DFT results

Calculations on IrPtO4 (Cmmm, no. 65) (uniaxial [100] strain of +1%) with GGA-PBE yield a maximum first-shell bond length around oxygen of 2.036 angstrom and an average strain perpendicular to the loading direction of -0.176 %.